Simulation summary

According to r²SCAN for the defects, against the other code's G0W0 band edges, CdSnO3 (space group Pnma, #62) has a Fermi-level limit for hole doping measured upward from the one-shot GW valence band top of 2.00 eV and an n-type doping limit below the G0W0 CBM of -1.45 eV.

According to r²SCAN for the defects, against the other code's G0W0 band edges, InNbO4 (space group P2/c) has a Fermi-level limit for hole doping measured upward from the one-shot GW valence band top of 2.14 eV and an n-type doping limit below the G0W0 CBM of 0.30 eV.